First-principles data

compound	case	theory	remark	Hf 4f7/2 core ionization energy (relative to the vacuum level of the surface with no adsorbate, calibrated using one experimental peak) [eV]
amorphous HfO2 surface at a coverage of 6.7 F atoms per nm²	surface Hf atom (bonded to 5 O and F, and to F of the adsorbate; 3.3 Å below the adsorbate-free surface's top heavy atom) beside intact adsorbed MoF6, θ = 0.84 nm⁻²	r2SCAN ΔSCF on r2SCAN+rVV10 geometries	its lab check passed, but had no case like this; one small patch, and a learned potential made the glass; the surface is metastable, as it has a lower form; its calibration, in a metal, may not carry over; a bond of the surface opens; less sure for a transition metal in a compound	22.40